DFT-HSE06 gives As on Si's site next to vanadium (V, which isn't a vacancy) on Si's site in 4H-SiC (P63mc) (in its lowest form at each charge) (remark: the pair may not be bound; not checked against measurements) a transition level above the valence band top at a hydrostatic volume change of -1.5% (+2/+1) of 0.608 eV, a transition level above the valence band top at a hydrostatic volume change of +1.5% (+2/+1) of 0.538 eV, a transition level above the valence band top at -2% biaxial strain in the (001) plane (+2/+1) of 0.591 eV, a transition level above the valence band top at +2% biaxial strain in the (001) plane (+2/+1) of 0.393 eV, a transition level above the valence band top at -1% strain under uniaxial stress along [100] in the most favourable orientation (+2/+1) of 0.513 eV and a transition level above the valence band top at +1% strain under uniaxial stress along [100] in the most favourable orientation (+2/+1) of 0.508 eV.

DFT-HSE06 predicts that the germanium–fluorine complex (Ge$_\text{Zr}$–F$_\text{O}$) in monoclinic ZrO$_{2}$ (in its lowest form at each charge) (remark: not checked against measurements) has a transition level above the valence band top at a hydrostatic volume change of -1.5% (+1/-1) of 3.646 eV, a transition level above the valence band top at a hydrostatic volume change of +1.5% (+1/-1) of 3.488 eV, a transition level above the valence band top at -2% biaxial strain in the (001) plane (+1/-1) of 3.874 eV, a transition level above the valence band top at +2% biaxial strain in the (001) plane (+1/-1) of 3.355 eV, a transition level above the valence band top at -1% strain under uniaxial stress along [100] (+1/-1) of 3.618 eV and a transition level above the valence band top at +1% strain under uniaxial stress along [100] (+1/-1) of 3.496 eV.

DFT-HSE06 gives the tellurium–bismuth complex (Te$_\text{Si}$–Bi$_\text{Si}$) in Si (in its lowest form at each charge) a transition level above the valence band top at a hydrostatic volume change of -1.5% (+1/0) of 1.020 eV, a transition level above the valence band top at a hydrostatic volume change of +1.5% (+1/0) of 1.051 eV, a transition level above the valence band top at -2% biaxial strain in the (001) plane in the most favourable orientation (+1/0) of 0.868 eV, a transition level above the valence band top at -1% strain under uniaxial stress along [110] in the most favourable orientation (+1/0) of 0.954 eV and a transition level above the valence band top at +1% strain under uniaxial stress along [110] in the most favourable orientation (+1/0) of 1.002 eV.

DFT-HSE06 gives the titanium–magnesium complex (Ti$_\text{Hf}$–Mg$_\text{Hf}$) in HfO$_{2}$ (Pca2$_{1}$) (in its lowest form at each charge) (remark: the pair may not be bound; the supercell may bias an open shell's anisotropy; its two charges lie on unlike sites or axes; not checked against measurements) a transition level above the valence band top at a hydrostatic volume change of -1.5% (-2/-3) of 4.300 eV, a transition level above the valence band top at a hydrostatic volume change of +1.5% (-2/-3) of 4.123 eV, a transition level above the valence band top at -2% biaxial strain in the (001) plane (-2/-3) of 4.375 eV, a transition level above the valence band top at +2% biaxial strain in the (001) plane (-2/-3) of 4.112 eV, a transition level above the valence band top at -1% strain under uniaxial stress along [100] (-2/-3) of 4.196 eV and a transition level above the valence band top at +1% strain under uniaxial stress along [100] (-2/-3) of 4.216 eV.